r²SCAN+rVV10 gives a free-standing (001) slab of polar orthorhombic (Pca21) Hf0.5Zr0.5O2 with 6 cation layers (polar axis c, Hf and Zr in alternate planes, 1×2 cell, with 2 × (OH⁻ added on the positive face and H⁺ added on the negative face), doped with 1 Sr for Hf and 1 O vacancy per 53 Å² cell, dopants in the middle layers) (remark: not checked against measurements; the doped film is only metastable) a solution energy (taking up rock-salt SrO and giving off monoclinic HfO2) of 0.116 eV per Sr.
r²SCAN+rVV10 predicts that an unsupported (-111) nanosheet comprising 6 cationic layers of m-ZrO2 (P21/c) (Sr-doped in the first subsurface cation layer, 1 Sr on Zr sites and 1 oxygen vacancy per 44 Å², unpassivated) (remark: not checked against measurements) has a solution energy (taking up rock-salt SrO and giving off monoclinic ZrO2) of 1.200 eV per Sr and a change on doping in the vacuum-level step (face near the dopants minus far face) of -0.17 eV.